DFT results

## α-cristobalite SiO2(101) slab terminated by 2.4 Me3SiO and 2.4 OH groups per nm² of surface, O atom (in a molecule with no bond to the surface; bonded to H and C; donating an H bond to O) of intact adsorbed acetic acid, surface concentration Γ = 0.61 nm⁻²
r2SCAN+rVV10 results
remark: one of several forms of this termination; at best metastable, as a reacted form is lower
internuclear distance of the oxygen-hydrogen bond: 0.99 Å
internuclear distance of the oxygen-carbon bond: 1.33 Å
H···O distance of the donated hydrogen bond: 1.71 Å
height relative to the topmost heavy atom of the surface before adsorption: -0.9 Å

## amorphous Al2O3 with 7.2 OH per nm², surface O atom (bonded to H and Al, and to In of the adsorbate; level with the adsorbate-free surface's top heavy atom) beside intact adsorbed InMe3, coverage 0.90 per nm²
r2SCAN+rVV10 results
remark: one small patch, and a learned potential made the glass; the surface is metastable, as it has a lower form; at best metastable, as a reacted form is lower; a bond of the surface opens
internuclear distance of the oxygen-hydrogen bond: 0.96 Å
internuclear distance of the oxygen-aluminum bond: 1.77 Å
O(surface)-In(adsorbate) bond distance: 2.29 Å

## amorphous HfO2 with 6.7 OH per nm², surface O atom (bonded to H and 3 Hf; 2.5 Å below the adsorbate-free surface's top heavy atom) beside reacted HCOOH (split into CHO2 (on Hf) and H (on O)), coverage 0.84 per nm²
r2SCAN+rVV10 results
remark: one small patch, and a learned potential made the glass; other products may be lower
internuclear distance of the oxygen-hydrogen bond: 0.97 Å
shortest O–Hf bond length: 2.24 Å
largest bond length d(O–Hf): 2.40 Å